DFT results

Within DFT-PBEsol, the (110) surface plane of Nb4Mo3Cr (P4/mmm) (9.0 Å film) is found to have a vacuum work function of 4.53 eV.
The (001) surface of Nb6Mo5Ru (Immm) (13.5 Å film) was studied in rev-vdW-DF2, where its vacuum work function equals 4.87 eV.
The (11-20) surface of Sc2SiS (R-3m) (9.2 Å film) was studied in DFT (LDA), where its vacuum work function equals 4.12 eV.
The (110) surface of orthorhombic NiGe (Pnma) (7.2 Å film) was studied in BEEF-vdW, where its vacuum work function equals 4.65 eV.
Within r²SCAN+SOC, the (110) surface plane of Pt5PdCu4 (P4/mmm) (7.7 Å film) is found to have a vacuum work function of 5.23 eV.
The (100) surface plane of Ta3Mo (I4/mmm) (9.2 Å film) was studied in r²SCAN+SOC, where its vacuum work function equals 4.75 eV.
Within DFT (r2SCAN), the (10-10) surface of Ru2Ir (P-3m1) (9.4 Å film) is found to have a vacuum work function of 5.01 eV.
Within hybrid DFT (HSE06), the (001) surface of Pt2GaSi (P21/m) (12.5 Å film) is found to have a vacuum work function of 3.98 eV.
The (110) surface plane of Ni3ZnAl2 (P4/mmm) (6.1 Å film) was studied in r²SCAN+rVV10, where its vacuum work function equals 4.90 eV.
Within DFT (LDA), the (10-10) surface plane of Nb4V2Mo3 (P-3m1) (7.8 Å film) is found to have a vacuum work function of 3.64 eV.
A (110)-oriented slab of Ta5Mo4Co (about 9 Å thick, with Pt for the outermost Co) was studied in DFT-PBEsol, where its vacuum work function equals 4.77 eV.
Within DFT (r2SCAN), a (10-11)-oriented slab of AgCu2Sn4 (about 7 Å thick (on the ordered crystal's own axes), with In for the outermost Sn) is found to have a vacuum work function of 4.08 eV.
Within DFT (r2SCAN), the (001) surface of CeO (Fm-3m) (14.8 Å film) is found to have a vacuum work function of 2.36 eV.
The (0001) surface plane of Au2Ga2Sb (P63/mmc) (12.8 Å film) was studied in r²SCAN+SOC, where its vacuum work function equals 4.33 eV.
Within hybrid DFT (HSE06), a (110)-oriented slab of Zr5NO2 (about 10 Å thick (on the ordered crystal's own axes), with C for the outermost O) is found to have a vacuum work function of 3.24 eV.
Within vdW-DF2, the (100) surface plane of Hf2Mo3Ge4 (P21/c) (12.8 Å film) is found to have a vacuum work function of 4.74 eV.
The (100) surface plane of Sc2Ru3Al (Cmmm) (6.5 Å film) was studied in DFT (r2SCAN), where its vacuum work function equals 4.35 eV.
The (110) surface plane of Zr4N (Cmce) (11.1 Å film) was studied in DFT (LDA), where its vacuum work function equals 2.69 eV.
The (110) surface of MgAuIn (F-43m) (9.1 Å film) was studied in DFT (LDA), where its vacuum work function equals 4.12 eV.
A (11-20) film of CaLaPd4Ga2 (about 9 Å thick, with Mg for the outermost Ca) was studied in DFT-PBEsol, where its vacuum work function equals 3.91 eV.
Within vdW-DF2, the (11-20) surface plane of ordered Hf1.5Zr0.5CSn (P3m1) (8.3 Å film) is found to have a vacuum work function of 4.07 eV.
Within DFT-PBEsol, the (100) surface plane of AgCu9 (Cmmm) (5.5 Å film) (remark: doubtful: the k-mesh, or the interpolation on it, may be too coarse) is found to have a vacuum work function of 4.67 eV.
Within hybrid DFT (HSE06), the (10-10) surface plane of FeIrGa (P-62m) (16.4 Å film) is found to have a vacuum work function of 4.79 eV.
The (11-20) surface plane of CuGePSe (R3m) (5.8 Å film) was studied in r²SCAN+SOC, where its vacuum work function equals 5.42 eV.